Relaxed structures from a DFT study of these cases:
- a layer of atomic F on the N-terminated ε-TaN(10-11) surface; 9.5 F atoms/nm²
- subsurface interstitial F under the N-terminated ε-TaN(10-11) surface

They can include metastable forms, forms that only their symmetry keeps from distorting, and reference structures, such as a clean host or a free molecule. Many lattices were held, and may come from another functional. Learned potentials proposed many of the starting structures, and made any amorphous part.

A slab (8 F, 45 N and 45 Ta atoms), relaxed in rev-vdW-DF2 with the first 33 atoms held:
98
Lattice="9.488 0 0 -3.4012 8.8574 0 0 0 25.2" pbc="T T F"
N 0.359 2.33 5.5
N 5.551 5.282 5.5
N 1.255 8.235 5.5
Ta 6.535 0.306 6.053
Ta 2.239 3.258 6.053
Ta -2.057 6.211 6.053
Ta 0.359 0.523 6.462
N 7.238 2.316 6.462
Ta 5.551 3.475 6.462
N 2.942 5.268 6.462
Ta 1.254 6.428 6.462
N -1.355 8.221 6.462
Ta 3.671 0.74 6.87
Ta -0.625 3.692 6.87
Ta 4.566 6.645 6.87
N 3.864 2.828 7.423
N -0.433 5.78 7.423
N 4.759 8.732 7.423
N 5.551 0.68 7.949
N 1.254 3.633 7.949
N 6.446 6.585 7.949
Ta 7.431 1.608 8.502
Ta 3.134 4.561 8.502
Ta -1.162 7.513 8.502
N 2.942 0.666 8.91
Ta 1.254 1.825 8.91
N -1.355 3.619 8.91
Ta 6.446 4.778 8.91
N 3.837 6.571 8.91
Ta 2.15 7.73 8.91
Ta 4.566 2.043 9.318
Ta 0.27 4.995 9.318
Ta 5.462 7.948 9.318
N -0.43 1.181 9.876
N 4.762 4.13 9.875
N 0.465 7.084 9.876
N 6.448 1.982 10.405
N 2.15 4.932 10.404
N -2.144 7.887 10.404
Ta 4.034 5.865 10.946
Ta -0.263 8.824 10.949
Ta 8.326 2.921 10.954
Ta 6.445 0.175 11.358
N 3.838 1.976 11.374
Ta 2.151 3.131 11.363
N -0.457 4.922 11.374
Ta -2.141 6.08 11.355
N 4.735 7.881 11.364
Ta 0.277 0.4 11.767
Ta 5.462 3.348 11.775
Ta 1.165 6.293 11.771
N 0.464 2.491 12.322
N 5.665 5.442 12.313
N 1.355 8.392 12.315
N 2.16 0.332 12.842
N 3.053 6.229 12.834
N 7.341 3.28 12.851
Ta 4.027 1.264 13.442
Ta -0.272 4.209 13.444
Ta 4.927 7.171 13.416
N 9.033 0.325 13.784
Ta 7.328 1.469 13.804
N 4.728 3.284 13.816
Ta 3.032 4.437 13.825
N 0.444 6.208 13.817
Ta -1.244 7.384 13.8
Ta 1.176 1.702 14.213
Ta 6.363 4.673 14.225
Ta 2.068 7.601 14.189
N 6.552 6.74 14.74
N 5.638 0.827 14.802
N 1.342 3.778 14.808
N 3.962 7.538 15.331
N 3.067 1.613 15.429
N -1.265 4.564 15.408
Ta 5.907 8.495 15.835
Ta 5.021 2.676 15.857
Ta 0.713 5.569 15.899
N 0.408 1.604 16.128
N 1.306 7.501 16.103
Ta 8.164 2.642 16.235
N 5.552 4.654 16.167
Ta 3.842 5.683 16.257
Ta -0.42 8.567 16.281
Ta 7.182 5.965 16.736
Ta 2.931 8.853 16.679
Ta 2.036 2.945 16.775
N 6.536 1.991 17.071
N 2.204 4.907 17.101
N -2.063 7.918 17.077
F 0.052 3.584 17.539
F 8.236 0.061 17.592
F 3.975 2.954 17.623
F -0.352 6.019 17.63
F 4.468 0.426 17.7
F 3.228 7.192 17.839
F 1.933 1.817 18.322
F 6.837 5.238 18.457

A slab (8 F, 45 N and 45 Ta atoms), relaxed in rev-vdW-DF2 with the first 33 atoms held:
98
Lattice="9.488 0 0 -3.4012 8.8574 0 0 0 25.2" pbc="T T F"
N 0.359 2.33 5.5
N 5.551 5.282 5.5
N 1.255 8.235 5.5
Ta 6.535 0.306 6.053
Ta 2.239 3.258 6.053
Ta -2.057 6.211 6.053
Ta 0.359 0.523 6.462
N 7.238 2.316 6.462
Ta 5.551 3.475 6.462
N 2.942 5.268 6.462
Ta 1.254 6.428 6.462
N -1.355 8.221 6.462
Ta 3.671 0.74 6.87
Ta -0.625 3.692 6.87
Ta 4.566 6.645 6.87
N 3.864 2.828 7.423
N -0.433 5.78 7.423
N 4.759 8.732 7.423
N 5.551 0.68 7.949
N 1.254 3.633 7.949
N 6.446 6.585 7.949
Ta 7.431 1.608 8.502
Ta 3.134 4.561 8.502
Ta -1.162 7.513 8.502
N 2.942 0.666 8.91
Ta 1.254 1.825 8.91
N -1.355 3.619 8.91
Ta 6.446 4.778 8.91
N 3.837 6.571 8.91
Ta 2.15 7.73 8.91
Ta 4.566 2.043 9.318
Ta 0.27 4.995 9.318
Ta 5.462 7.948 9.318
N -0.43 1.178 9.876
N 4.764 4.13 9.878
N 0.464 7.086 9.874
N 6.446 1.983 10.405
N 2.153 4.933 10.401
N -2.145 7.885 10.406
Ta 8.328 2.916 10.95
Ta 4.041 5.869 10.95
Ta -0.269 8.828 10.95
Ta 6.451 0.176 11.352
N 3.836 1.976 11.372
Ta 2.148 3.126 11.353
N -0.456 4.925 11.369
Ta -2.143 6.079 11.366
N 4.738 7.877 11.368
Ta 0.273 0.393 11.773
Ta 5.466 3.351 11.787
Ta 1.17 6.3 11.761
N 0.47 2.485 12.318
N 5.664 5.436 12.336
N 1.354 8.399 12.301
N 7.347 3.281 12.847
N 3.055 6.233 12.825
N 2.148 0.321 12.854
Ta 4.017 1.265 13.435
Ta -0.269 4.212 13.43
Ta 4.934 7.161 13.43
N 9.035 0.316 13.815
Ta 7.323 1.47 13.792
N 4.742 3.276 13.823
Ta 3.047 4.43 13.797
N 0.441 6.223 13.782
Ta -1.264 7.368 13.808
Ta 1.168 1.713 14.23
Ta 2.072 7.615 14.175
Ta 6.38 4.663 14.254
N 5.621 0.841 14.758
N 1.357 3.772 14.757
N 6.555 6.721 14.815
N 3.924 7.537 15.305
N 3.052 1.606 15.418
N -1.22 4.577 15.368
Ta 0.712 5.552 15.827
Ta 5.011 2.636 15.885
Ta 5.905 8.539 15.874
N 1.365 7.503 16.111
N 0.378 1.662 16.195
Ta 8.139 2.652 16.241
N 5.598 4.595 16.23
Ta 3.846 5.638 16.201
Ta -0.361 8.567 16.27
Ta 6.355 0.017 16.691
Ta 2.019 2.993 16.732
Ta -2.244 5.901 16.922
N -2.012 7.945 17.046
N 6.47 1.924 17.099
N 2.253 4.957 17.061
F 5.273 6.872 17.264
F 3.924 2.929 17.635
F -0.266 5.954 17.624
F 4.248 0.428 17.75
F 7.832 3.974 17.771
F 3.214 7.931 18.319
F 1.564 2.4 18.477
F 6.878 5.909 18.775

A slab (8 F, 45 N and 45 Ta atoms), relaxed in rev-vdW-DF2 with the first 33 atoms held:
98
Lattice="9.488 0 0 -3.4012 8.8574 0 0 0 25.2" pbc="T T F"
N 0.359 2.33 5.5
N 5.551 5.282 5.5
N 1.255 8.235 5.5
Ta 6.535 0.306 6.053
Ta 2.239 3.258 6.053
Ta -2.057 6.211 6.053
Ta 0.359 0.523 6.462
N 7.238 2.316 6.462
Ta 5.551 3.475 6.462
N 2.942 5.268 6.462
Ta 1.254 6.428 6.462
N -1.355 8.221 6.462
Ta 3.671 0.74 6.87
Ta -0.625 3.692 6.87
Ta 4.566 6.645 6.87
N 3.864 2.828 7.423
N -0.433 5.78 7.423
N 4.759 8.732 7.423
N 5.551 0.68 7.949
N 1.254 3.633 7.949
N 6.446 6.585 7.949
Ta 7.431 1.608 8.502
Ta 3.134 4.561 8.502
Ta -1.162 7.513 8.502
N 2.942 0.666 8.91
Ta 1.254 1.825 8.91
N -1.355 3.619 8.91
Ta 6.446 4.778 8.91
N 3.837 6.571 8.91
Ta 2.15 7.73 8.91
Ta 4.566 2.043 9.318
Ta 0.27 4.995 9.318
Ta 5.462 7.948 9.318
N -0.431 1.179 9.876
N 4.762 4.133 9.876
N 0.466 7.082 9.875
N 6.449 1.982 10.404
N 2.151 4.935 10.405
N -2.146 7.884 10.404
Ta 8.33 2.919 10.949
Ta -0.262 8.818 10.946
Ta 4.029 5.874 10.954
Ta 6.452 0.175 11.355
N 3.839 1.976 11.364
Ta 2.148 3.127 11.358
N -0.458 4.928 11.374
Ta -2.146 6.083 11.363
N 4.734 7.874 11.374
Ta 0.27 0.388 11.771
Ta 5.469 3.353 11.768
Ta 1.165 6.3 11.776
N 0.459 2.486 12.315
N 5.656 5.443 12.322
N 1.369 8.395 12.313
N 2.158 0.323 12.834
N 7.352 3.284 12.842
N 3.044 6.233 12.851
Ta 4.032 1.266 13.416
Ta -0.27 4.216 13.443
Ta 4.92 7.161 13.444
N 9.037 0.302 13.818
Ta 7.349 1.478 13.799
N 4.737 3.277 13.784
Ta 3.032 4.421 13.804
N 0.432 6.236 13.816
Ta -1.264 7.389 13.825
Ta 1.173 1.694 14.189
Ta 6.367 4.654 14.215
Ta 2.066 7.625 14.226
N 5.657 0.835 14.739
N 1.341 3.778 14.802
N 6.535 6.729 14.809
N 3.067 1.633 15.33
N -1.229 4.564 15.431
N 3.925 7.517 15.406
Ta 5.011 2.59 15.835
Ta 0.725 5.627 15.857
Ta 5.906 8.518 15.902
N 0.413 1.593 16.102
N 5.599 4.557 16.13
Ta 3.866 5.593 16.233
N 1.257 7.606 16.168
Ta 8.174 2.658 16.278
Ta -0.451 8.636 16.256
Ta 6.288 0.061 16.735
Ta 2.036 2.947 16.679
Ta -2.259 5.898 16.777
N 6.53 2.015 17.077
N 2.24 4.942 17.07
N -2.088 7.859 17.101
F 5.247 6.554 17.523
F 8.243 0.126 17.631
F 3.94 3.012 17.592
F -0.32 5.899 17.624
F 0.171 3.374 17.699
F 2.335 1.285 17.84
F 7.11 4.794 18.339
F 2.548 8.186 18.455

A slab (8 F, 45 N and 45 Ta atoms), relaxed in rev-vdW-DF2 with the first 33 atoms held:
98
Lattice="9.488 0 0 -3.4012 8.8574 0 0 0 25.2" pbc="T T F"
N 0.359 2.33 5.5
N 5.551 5.282 5.5
N 1.255 8.235 5.5
Ta 6.535 0.306 6.053
Ta 2.239 3.258 6.053
Ta -2.057 6.211 6.053
Ta 0.359 0.523 6.462
N 7.238 2.316 6.462
Ta 5.551 3.475 6.462
N 2.942 5.268 6.462
Ta 1.254 6.428 6.462
N -1.355 8.221 6.462
Ta 3.671 0.74 6.87
Ta -0.625 3.692 6.87
Ta 4.566 6.645 6.87
N 3.864 2.828 7.423
N -0.433 5.78 7.423
N 4.759 8.732 7.423
N 5.551 0.68 7.949
N 1.254 3.633 7.949
N 6.446 6.585 7.949
Ta 7.431 1.608 8.502
Ta 3.134 4.561 8.502
Ta -1.162 7.513 8.502
N 2.942 0.666 8.91
Ta 1.254 1.825 8.91
N -1.355 3.619 8.91
Ta 6.446 4.778 8.91
N 3.837 6.571 8.91
Ta 2.15 7.73 8.91
Ta 4.566 2.043 9.318
Ta 0.27 4.995 9.318
Ta 5.462 7.948 9.318
N -0.431 1.179 9.875
N 4.761 4.133 9.876
N 0.466 7.083 9.876
N 6.448 1.982 10.403
N 2.151 4.935 10.405
N -2.145 7.884 10.403
Ta 8.33 2.921 10.949
Ta -0.26 8.82 10.948
Ta 4.027 5.872 10.951
Ta 6.45 0.175 11.356
N 3.842 1.975 11.367
Ta 2.152 3.129 11.361
N -0.458 4.929 11.372
Ta -2.147 6.082 11.361
N 4.732 7.875 11.372
Ta 0.272 0.391 11.767
Ta 5.468 3.35 11.769
Ta 1.166 6.301 11.778
N 0.46 2.488 12.315
N 5.654 5.442 12.317
N 1.37 8.394 12.321
N 2.162 0.326 12.833
N 7.35 3.285 12.842
N 3.042 6.226 12.855
Ta 4.038 1.265 13.426
Ta -0.27 4.215 13.441
Ta 4.915 7.158 13.441
N 9.033 0.306 13.798
Ta 7.345 1.476 13.792
N 4.734 3.283 13.792
Ta 3.024 4.41 13.797
N 0.433 6.235 13.815
Ta -1.261 7.39 13.818
Ta 1.176 1.693 14.188
Ta 6.364 4.666 14.217
Ta 2.068 7.62 14.239
N 5.663 0.839 14.755
N 1.342 3.774 14.797
N 6.536 6.731 14.779
N 3.073 1.621 15.339
N -1.224 4.558 15.411
N 3.939 7.511 15.432
Ta 5.014 2.622 15.847
Ta 0.725 5.626 15.866
Ta 5.892 8.514 15.859
N 0.419 1.587 16.106
N 5.602 4.632 16.164
N 1.245 7.619 16.187
Ta 8.188 2.656 16.258
Ta 3.852 5.616 16.318
Ta -0.486 8.623 16.272
Ta 2.037 2.944 16.68
Ta -2.232 5.893 16.743
Ta 6.279 0.07 16.752
N 6.555 2.031 17.073
N 2.183 4.913 17.094
N -2.142 7.832 17.108
F 8.221 0.015 17.613
F 3.942 2.998 17.604
F -0.318 5.888 17.638
F 0.128 3.366 17.694
F 2.337 1.261 17.837
F 4.471 6.375 17.991
F 6.989 5.012 18.407
F 2.375 8.442 18.511

A slab (8 F, 45 N and 45 Ta atoms), relaxed in rev-vdW-DF2 with the first 33 atoms held:
98
Lattice="9.488 0 0 -3.4012 8.8574 0 0 0 25.2" pbc="T T F"
N 0.359 2.33 5.5
N 5.551 5.282 5.5
N 1.255 8.235 5.5
Ta 6.535 0.306 6.053
Ta 2.239 3.258 6.053
Ta -2.057 6.211 6.053
Ta 0.359 0.523 6.462
N 7.238 2.316 6.462
Ta 5.551 3.475 6.462
N 2.942 5.268 6.462
Ta 1.254 6.428 6.462
N -1.355 8.221 6.462
Ta 3.671 0.74 6.87
Ta -0.625 3.692 6.87
Ta 4.566 6.645 6.87
N 3.864 2.828 7.423
N -0.433 5.78 7.423
N 4.759 8.732 7.423
N 5.551 0.68 7.949
N 1.254 3.633 7.949
N 6.446 6.585 7.949
Ta 7.431 1.608 8.502
Ta 3.134 4.561 8.502
Ta -1.162 7.513 8.502
N 2.942 0.666 8.91
Ta 1.254 1.825 8.91
N -1.355 3.619 8.91
Ta 6.446 4.778 8.91
N 3.837 6.571 8.91
Ta 2.15 7.73 8.91
Ta 4.566 2.043 9.318
Ta 0.27 4.995 9.318
Ta 5.462 7.948 9.318
N -0.431 1.181 9.872
N 4.761 4.132 9.873
N 0.467 7.082 9.876
N 6.447 1.981 10.403
N 2.149 4.933 10.406
N -2.144 7.883 10.402
Ta -0.259 8.819 10.948
Ta 8.326 2.921 10.952
Ta 4.029 5.867 10.951
Ta 6.446 0.174 11.358
N 3.841 1.975 11.366
Ta 2.152 3.129 11.358
N -0.46 4.927 11.374
Ta -2.147 6.08 11.358
N 4.732 7.877 11.364
Ta 0.274 0.394 11.762
Ta 5.463 3.35 11.77
Ta 1.165 6.299 11.784
N 0.46 2.491 12.31
N 5.658 5.44 12.316
N 1.365 8.39 12.324
N 2.163 0.327 12.829
N 7.345 3.28 12.848
N 3.044 6.232 12.849
Ta 4.04 1.263 13.43
Ta -0.274 4.213 13.447
Ta 4.918 7.166 13.427
N 9.032 0.312 13.782
Ta 7.335 1.468 13.798
N 4.731 3.282 13.796
Ta 3.028 4.425 13.812
N 0.435 6.228 13.829
Ta -1.257 7.387 13.81
Ta 1.175 1.697 14.183
Ta 6.361 4.664 14.227
Ta 2.063 7.621 14.247
N 5.663 0.826 14.797
N 1.338 3.776 14.803
N 6.54 6.73 14.757
N 3.078 1.624 15.338
N -1.243 4.553 15.424
N 3.952 7.531 15.356
Ta 5.016 2.638 15.845
Ta 5.891 8.495 15.841
Ta 0.707 5.607 15.896
N 0.427 1.583 16.09
N 5.549 4.656 16.167
Ta 3.826 5.655 16.249
N 1.228 7.611 16.2
Ta 8.187 2.641 16.25
Ta -0.495 8.623 16.264
Ta 2.04 2.933 16.682
Ta 7.197 5.923 16.745
Ta 6.268 0.013 16.824
N 6.554 2.025 17.046
N 2.169 4.887 17.089
N -2.133 7.857 17.094
F 8.245 0.102 17.606
F 3.95 2.966 17.604
F -0.377 5.856 17.648
F 0.121 3.354 17.691
F 2.335 1.251 17.84
F 3.417 7.022 17.773
F 5.389 0.099 18.517
F 6.782 5.252 18.475

A slab (8 F, 45 N and 45 Ta atoms), relaxed in rev-vdW-DF2 with the first 33 atoms held:
98
Lattice="9.488 0 0 -3.4012 8.8574 0 0 0 25.2" pbc="T T F"
N 0.359 2.33 5.5
N 5.551 5.282 5.5
N 1.255 8.235 5.5
Ta 6.535 0.306 6.053
Ta 2.239 3.258 6.053
Ta -2.057 6.211 6.053
Ta 0.359 0.523 6.462
N 7.238 2.316 6.462
Ta 5.551 3.475 6.462
N 2.942 5.268 6.462
Ta 1.254 6.428 6.462
N -1.355 8.221 6.462
Ta 3.671 0.74 6.87
Ta -0.625 3.692 6.87
Ta 4.566 6.645 6.87
N 3.864 2.828 7.423
N -0.433 5.78 7.423
N 4.759 8.732 7.423
N 5.551 0.68 7.949
N 1.254 3.633 7.949
N 6.446 6.585 7.949
Ta 7.431 1.608 8.502
Ta 3.134 4.561 8.502
Ta -1.162 7.513 8.502
N 2.942 0.666 8.91
Ta 1.254 1.825 8.91
N -1.355 3.619 8.91
Ta 6.446 4.778 8.91
N 3.837 6.571 8.91
Ta 2.15 7.73 8.91
Ta 4.566 2.043 9.318
Ta 0.27 4.995 9.318
Ta 5.462 7.948 9.318
N -0.429 1.179 9.875
N 4.762 4.132 9.873
N 0.465 7.084 9.872
N 6.447 1.98 10.402
N 2.15 4.93 10.403
N -2.147 7.885 10.406
Ta -0.266 8.822 10.95
Ta 8.331 2.916 10.95
Ta 4.032 5.869 10.951
Ta 6.447 0.174 11.354
N 3.835 1.976 11.364
Ta 2.144 3.123 11.356
N -0.457 4.925 11.367
Ta -2.145 6.078 11.358
N 4.734 7.877 11.369
Ta 0.27 0.395 11.779
Ta 5.464 3.349 11.771
Ta 1.167 6.299 11.768
N 0.466 2.482 12.325
N 5.659 5.439 12.318
N 1.359 8.395 12.309
N 2.149 0.329 12.845
N 7.352 3.28 12.836
N 3.046 6.231 12.838
Ta 4.023 1.266 13.43
Ta -0.26 4.211 13.438
Ta 4.922 7.162 13.438
N 9.028 0.314 13.813
Ta 7.335 1.469 13.792
N 4.738 3.272 13.796
Ta 3.036 4.421 13.802
N 0.433 6.229 13.797
Ta -1.269 7.375 13.8
Ta 1.166 1.71 14.248
Ta 6.376 4.658 14.221
Ta 2.058 7.622 14.213
N 5.65 0.826 14.753
N 1.357 3.773 14.812
N 6.544 6.719 14.797
N 3.068 1.631 15.358
N -1.217 4.576 15.351
N 3.943 7.498 15.39
Ta 0.715 5.601 15.845
Ta 5.014 2.601 15.855
Ta 5.893 8.514 15.877
Ta 3.843 5.589 16.149
N 0.35 1.683 16.209
Ta 8.123 2.692 16.246
N 5.585 4.607 16.161
N 1.258 7.611 16.156
Ta -0.474 8.603 16.238
Ta 6.308 0.001 16.738
Ta 1.997 2.949 16.831
Ta 7.194 5.873 16.814
N 2.249 4.966 17.044
N 6.482 1.934 17.084
N -2.114 7.858 17.055
F 3.958 3.025 17.614
F -0.325 5.955 17.618
F 4.793 8.621 17.65
F 2.55 1.109 17.779
F 7.762 4.031 17.783
F 1.089 3.038 18.502
F 6.224 5.927 18.463
F 2.415 8.269 18.478

A slab (8 F, 45 N and 45 Ta atoms), relaxed in rev-vdW-DF2 with the first 33 atoms held:
98
Lattice="9.488 0 0 -3.4012 8.8574 0 0 0 25.2" pbc="T T F"
N 0.359 2.33 5.5
N 5.551 5.282 5.5
N 1.255 8.235 5.5
Ta 6.535 0.306 6.053
Ta 2.239 3.258 6.053
Ta -2.057 6.211 6.053
Ta 0.359 0.523 6.462
N 7.238 2.316 6.462
Ta 5.551 3.475 6.462
N 2.942 5.268 6.462
Ta 1.254 6.428 6.462
N -1.355 8.221 6.462
Ta 3.671 0.74 6.87
Ta -0.625 3.692 6.87
Ta 4.566 6.645 6.87
N 3.864 2.828 7.423
N -0.433 5.78 7.423
N 4.759 8.732 7.423
N 5.551 0.68 7.949
N 1.254 3.633 7.949
N 6.446 6.585 7.949
Ta 7.431 1.608 8.502
Ta 3.134 4.561 8.502
Ta -1.162 7.513 8.502
N 2.942 0.666 8.91
Ta 1.254 1.825 8.91
N -1.355 3.619 8.91
Ta 6.446 4.778 8.91
N 3.837 6.571 8.91
Ta 2.15 7.73 8.91
Ta 4.566 2.043 9.318
Ta 0.27 4.995 9.318
Ta 5.462 7.948 9.318
N -0.429 1.179 9.876
N 4.761 4.131 9.877
N 0.466 7.087 9.875
N 6.446 1.983 10.4
N 2.146 4.931 10.406
N -2.144 7.884 10.403
Ta 8.33 2.92 10.948
Ta 4.022 5.866 10.949
Ta -0.262 8.824 10.954
Ta 6.451 0.17 11.352
N 3.839 1.974 11.376
Ta 2.148 3.125 11.363
N -0.455 4.926 11.373
Ta -2.138 6.082 11.359
N 4.735 7.868 11.358
Ta 0.278 0.386 11.771
Ta 5.461 3.342 11.778
Ta 1.161 6.306 11.778
N 0.463 2.482 12.32
N 5.648 5.449 12.311
N 1.359 8.401 12.323
N 7.362 3.273 12.819
N 3.041 6.241 12.848
N 2.158 0.334 12.854
Ta 4.031 1.276 13.447
Ta -0.261 4.218 13.444
Ta 4.912 7.178 13.43
Ta 7.368 1.384 13.713
N 9.05 0.299 13.804
N 4.729 3.286 13.84
Ta 3.037 4.431 13.814
N 0.438 6.231 13.818
Ta -1.249 7.392 13.821
Ta 1.158 1.704 14.222
Ta 6.309 4.742 14.194
Ta 2.058 7.628 14.232
N 5.662 0.811 14.761
N 1.355 3.775 14.797
N 6.537 6.747 14.782
F 6.823 2.865 15.072
N 3.054 1.624 15.373
N 3.925 7.514 15.396
N -1.112 4.53 15.474
Ta 0.735 5.599 15.872
Ta 5.882 8.485 15.89
Ta 4.923 2.557 15.982
N 0.375 1.644 16.175
N 5.54 4.632 16.153
Ta 3.827 5.623 16.192
N 1.252 7.603 16.178
Ta -0.455 8.627 16.305
Ta 8.265 2.774 16.656
Ta 2 2.919 16.71
Ta -2.225 5.923 16.669
Ta 6.276 0.039 16.767
N 2.226 4.916 17.089
N -2.107 7.828 17.13
N 6.509 1.968 17.209
F -0.313 5.925 17.637
F 3.909 2.978 17.706
F 4.818 8.733 17.668
F 2.34 1.226 17.856
F 7.382 4.36 17.983
F 0.191 3.145 18.098
F 2.494 8.154 18.484

A slab (8 F, 45 N and 45 Ta atoms), relaxed in rev-vdW-DF2 with the first 33 atoms held:
98
Lattice="9.488 0 0 -3.4012 8.8574 0 0 0 25.2" pbc="T T F"
N 0.359 2.33 5.5
N 5.551 5.282 5.5
N 1.255 8.235 5.5
Ta 6.535 0.306 6.053
Ta 2.239 3.258 6.053
Ta -2.057 6.211 6.053
Ta 0.359 0.523 6.462
N 7.238 2.316 6.462
Ta 5.551 3.475 6.462
N 2.942 5.268 6.462
Ta 1.254 6.428 6.462
N -1.355 8.221 6.462
Ta 3.671 0.74 6.87
Ta -0.625 3.692 6.87
Ta 4.566 6.645 6.87
N 3.864 2.828 7.423
N -0.433 5.78 7.423
N 4.759 8.732 7.423
N 5.551 0.68 7.949
N 1.254 3.633 7.949
N 6.446 6.585 7.949
Ta 7.431 1.608 8.502
Ta 3.134 4.561 8.502
Ta -1.162 7.513 8.502
N 2.942 0.666 8.91
Ta 1.254 1.825 8.91
N -1.355 3.619 8.91
Ta 6.446 4.778 8.91
N 3.837 6.571 8.91
Ta 2.15 7.73 8.91
Ta 4.566 2.043 9.318
Ta 0.27 4.995 9.318
Ta 5.462 7.948 9.318
N -0.429 1.178 9.886
N 4.76 4.133 9.87
N 0.467 7.085 9.875
N 6.447 1.987 10.39
N 2.151 4.929 10.403
N -2.149 7.888 10.41
Ta -0.274 8.817 10.949
Ta 8.331 2.918 10.955
Ta 4.033 5.869 10.952
Ta 6.445 0.171 11.339
N 3.831 1.971 11.361
Ta 2.146 3.127 11.368
N -0.449 4.929 11.381
Ta -2.142 6.086 11.365
N 4.738 7.871 11.371
Ta 0.265 0.399 11.793
Ta 5.464 3.352 11.76
Ta 1.173 6.305 11.77
N 5.66 5.448 12.319
N 1.355 8.383 12.308
N 0.475 2.494 12.376
N 7.315 3.292 12.813
N 3.053 6.241 12.846
N 2.148 0.325 12.864
Ta 4.025 1.258 13.413
Ta -0.232 4.287 13.43
Ta 4.922 7.174 13.445
Ta 7.232 1.394 13.685
N 9.003 0.287 13.846
N 4.755 3.259 13.792
Ta 3.073 4.428 13.797
N 0.452 6.223 13.835
Ta -1.246 7.38 13.834
Ta 6.379 4.666 14.208
Ta 2.06 7.603 14.228
Ta 1.235 1.665 14.282
F -0.798 2.535 14.601
N 5.657 0.797 14.718
N 1.402 3.767 14.78
N 6.555 6.737 14.794
N 3.109 1.603 15.32
N 3.937 7.558 15.413
N -1.18 4.587 15.514
Ta 5.07 2.57 15.821
Ta 0.783 5.53 15.912
Ta 5.945 8.451 15.956
N 5.621 4.582 16.138
Ta 3.943 5.62 16.17
N 1.268 7.581 16.201
N 0.452 1.645 16.313
Ta -0.415 8.633 16.299
Ta 2.17 2.956 16.69
Ta -2.238 5.933 16.702
N 6.816 1.942 16.836
Ta 2.856 8.855 16.766
Ta -1.017 2.937 16.884
N 2.366 4.924 17.107
N -2.055 7.852 17.155
F 4.115 2.952 17.633
F -0.282 5.875 17.664
F 4.779 8.706 17.672
F 2.479 1.266 17.858
F 7.285 4.468 18.091
F -0.233 2.945 18.614
F 2.347 8.466 18.55

A slab (8 F, 45 N and 45 Ta atoms), relaxed in rev-vdW-DF2 with the first 33 atoms held:
98
Lattice="9.488 0 0 -3.4012 8.8574 0 0 0 25.2" pbc="T T F"
N 0.359 2.33 5.5
N 5.551 5.282 5.5
N 1.255 8.235 5.5
Ta 6.535 0.306 6.053
Ta 2.239 3.258 6.053
Ta -2.057 6.211 6.053
Ta 0.359 0.523 6.462
N 7.238 2.316 6.462
Ta 5.551 3.475 6.462
N 2.942 5.268 6.462
Ta 1.254 6.428 6.462
N -1.355 8.221 6.462
Ta 3.671 0.74 6.87
Ta -0.625 3.692 6.87
Ta 4.566 6.645 6.87
N 3.864 2.828 7.423
N -0.433 5.78 7.423
N 4.759 8.732 7.423
N 5.551 0.68 7.949
N 1.254 3.633 7.949
N 6.446 6.585 7.949
Ta 7.431 1.608 8.502
Ta 3.134 4.561 8.502
Ta -1.162 7.513 8.502
N 2.942 0.666 8.91
Ta 1.254 1.825 8.91
N -1.355 3.619 8.91
Ta 6.446 4.778 8.91
N 3.837 6.571 8.91
Ta 2.15 7.73 8.91
Ta 4.566 2.043 9.318
Ta 0.27 4.995 9.318
Ta 5.462 7.948 9.318
N -0.43 1.179 9.881
N 4.76 4.132 9.872
N 0.466 7.085 9.871
N 6.446 1.98 10.4
N 2.15 4.933 10.401
N -2.15 7.885 10.408
Ta -0.268 8.817 10.947
Ta 8.327 2.912 10.955
Ta 4.031 5.868 10.955
Ta 6.442 0.167 11.351
N 3.838 1.97 11.362
Ta 2.157 3.128 11.354
N -0.459 4.935 11.363
Ta -2.156 6.084 11.366
N 4.735 7.872 11.374
Ta 0.265 0.396 11.782
Ta 5.458 3.352 11.768
Ta 1.171 6.311 11.77
N 0.492 2.503 12.343
N 5.653 5.44 12.332
N 1.356 8.384 12.315
N 2.157 0.317 12.848
N 7.306 3.277 12.823
N 3.044 6.236 12.856
Ta 4.038 1.256 13.424
Ta -0.235 4.311 13.393
Ta 4.91 7.162 13.452
N 9.008 0.277 13.815
Ta 7.238 1.388 13.755
N 4.75 3.267 13.805
Ta 3.06 4.424 13.809
N 0.432 6.24 13.826
Ta -1.275 7.378 13.826
Ta 1.26 1.665 14.245
Ta 6.378 4.652 14.24
Ta 2.04 7.605 14.248
F -0.707 2.553 14.472
N 5.625 0.799 14.776
N 1.368 3.779 14.771
N 6.527 6.727 14.794
N 3.107 1.601 15.329
N 3.92 7.492 15.419
N -1.26 4.568 15.521
Ta 5.034 2.586 15.878
Ta 0.708 5.548 15.899
Ta 5.888 8.507 15.906
N 5.576 4.612 16.178
Ta 3.846 5.589 16.194
N 1.228 7.58 16.2
N 0.455 1.628 16.26
Ta -0.472 8.609 16.281
Ta 8.19 2.673 16.527
Ta 2.119 2.936 16.666
Ta 6.276 0.012 16.768
Ta 7.181 5.921 16.786
N 2.238 4.903 17.11
N -2.103 7.866 17.119
N 6.486 1.948 17.168
F 3.999 3.011 17.645
F -0.369 5.794 17.665
F 4.802 8.699 17.678
F 2.424 1.274 17.854
F -0.741 3.178 18.272
F 6.699 5.348 18.53
F 2.476 8.15 18.486
